{"compound": "Ag₂Ba₂NiO₂Se₂", "space_group": "I4/mmm", "system": "As_Se center, 1/8 substitution", "method": "DFT-r2SCAN", "remark": "doubtful", "spin polarization near the Fermi level [%]": -24.27}
{"compound": "FePd2Cu", "system": "(100) film, about 8 Å thick ({110} on the underlying tetragonal axes), with Zn for the outermost Cu", "method": "DFT-r2SCAN", "magnetization M [Bohr magnetons per atom]": 0.97}
{"compound": "(001) AlF₅V surface", "space_group": "Immm", "system": "film thickness 7.6 Å", "method": "DFT-PBEsol", "surface formation energy [J/m²]": 0.96}
{"compound": "MgCd5S4Te2", "space_group": "P3m1", "system": "Se substituting for Te (next to 4 Cd), 1 in 8", "method": "DFT-HSE06", "calculated largest energy gap near the Fermi level [eV]": 0.985, "calculated HOMO-LUMO gap [eV]": 0.985}
{"compound": "NbTa₃W₄", "space_group": "Pmmm", "method": "WC", "DOS near E_F (about ±0.4 eV) [states/eV per atom]": 0.756}
{"compound": "(101) Al₃Co₂Cu surface", "space_group": "P4/mmm", "system": "film thickness 5.4 Å", "method": "DFT-PBEsol", "DOS near E_F (about ±0.2 eV) [states/eV per atom]": 0.690, "spin polarization near the Fermi level [%]": -18.42, "largest single-site spin moment (m_max) [μ_B]": 0.755}
{"compound": "Ge₃Sn₂", "space_group": "C2/c", "system": "Bi_Sn center (next to 4 Ge), 1/12 substitution", "method": "DFT-r2SCAN", "DOS near E_F (about ±0.4 eV) [states/eV per atom]": 0.161}
{"compound": "WGeSi", "space_group": "I4mm", "system": "neutral O interstitial, 36-atom cell", "method": "DFT-r2SCAN", "DOS near E_F (about ±0.4 eV) [states/eV per atom]": 0.184}
{"compound": "As₂FeZr₆", "space_group": "P6̄2m", "method": "DFT-HSE06", "V/N [Å³ per atom]": 19.2}
{"compound": "(001) O₃SiZn surface", "space_group": "Pnma", "system": "film thickness 9.6 Å", "method": "DFT-HSE06", "IP [eV]": 7.84}
{"compound": "(112̄0) C₃HfNbW surface", "space_group": "P3m1", "system": "film thickness 4.7 Å", "method": "DFT-r2SCAN", "DOS near E_F (about ±0.2 eV) [states/eV per atom]": 0.506}
{"compound": "CaPPt₃", "space_group": "I4mm", "method": "DFT-HSE06", "DOS near E_F (about ±0.4 eV) [states/eV per atom]": 0.420}
{"compound": "chalcopyrite CuGaTe₂", "system": "Mn_Ga center, 1/10 substitution", "method": "r²SCAN+rVV10", "substitutional energy [eV]": 0.07}
{"compound": "Pd₈STe", "space_group": "P4̄", "method": "HISS", "calculated E_g [eV]": 0.00}
{"compound": "Mo2Ru3Co3", "space_group": "P-6m2", "method": "DFT-r2SCAN", "DOS near E_F (about ±0.4 eV) [states/eV per atom]": 0.842}
{"compound": "(001) Ag₂Mg₄Sr surface", "space_group": "P4₂/mnm", "system": "film thickness 6.8 Å", "method": "DFT-PBEsol", "remark": "doubtful", "DOS near E_F (about ±0.2 eV) [states/eV per atom]": 0.525}